Within r2SCAN+rVV10, a single Mg adatom on Mo(110) is found to have a closest Mo separation at the diffusion saddle point (lowest-barrier hop) of 2.76 Å, an adatom height at the transition state of the easiest hop, relative to the clean surface's outermost atom of 2.33 Å, a q<sub>Bader</sub> at the saddle point of the easiest hop of 1.00 e and an abs(m<sub>s</sub>) of the adatom from Hirshfeld partitioning, saddle point of the lowest-barrier hop of 0.00 μB.